DFT results

With PBEsol, we obtain for orthorhombic MnFe2In3 (Cmmm, no. 65) a net spin moment of 1.27 μ_B/atom.
Calculations on SrCaCu2As2 (P-3m1) (-1.5% uniaxial strain along [0001]) with LDA yield a density of states within about 0.2 eV of the Fermi energy of 0.106 states/eV per atom.